Computed values

r2SCAN run on V₄WO₁₃ (Pmm2, orthorhombic), element: V finished: principal component of the electric field gradient at the vanadium nucleus = -1.44 10²¹ V/m², V quadrupolar asymmetry parameter ηQ = 0.44, ⁵¹V nuclear quadrupole coupling constant (CQ) = 1.82 MHz, highest nuclear quadrupole resonance frequency of ⁵¹V = 0.38 MHz